Computed values

| Compound | Symmetry | Case | Method | Lattice constant a [Å] | Lattice constant c [Å] | Mean distance from the doped site to its 12 nearest neighbours [Å] | Change in volume per atom [%] |
|---|---|---|---|---|---|---|---|
| trigonal Ru-Co-Ni compound Ru2Co3Ni5 | P3m1 | Ir-for-Co substitution (site 2 of 3), 8.33% Ir doping | PBEsol | 2.545 | 20.10 | 2.536 | 0.914 |